Q: What does r2SCAN+rVV10 give for AgTi3Te6 (R-3)?
A: The average Bader volume per Ag atom is 19.2 Å3, the average Bader volume per Ti atom is 11.2 Å3 and the average Bader volume per Te atom is 35.5 Å3.

Q: What does r²SCAN give for GaIrYLa (Amm2)?
A: The average Bader volume per La atom is 23.7 Å3, the average Bader volume per Y atom is 17.2 Å3, the average Bader volume per Ir atom is 31.5 Å3 and the average Bader volume per Ga atom is 24.5 Å3.

Task: estimate the r²SCAN result for AlZnPt2Ni2Ti2 (P-4m2).
Answer: average Bader volume per Ti atom 9.2 Å3, average Bader volume per Ni atom 14.0 Å3, average Bader volume per Pt atom 23.1 Å3, average Bader volume per Zn atom 11.6 Å3 and average Bader volume per Al atom 6.1 Å3

Q: What does r2SCAN+rVV10 give for In2Se5 (C2/m)?
A: The average Bader volume per In atom is 19.5 Å3 and the average Bader volume per Se atom is 30.4 Å3.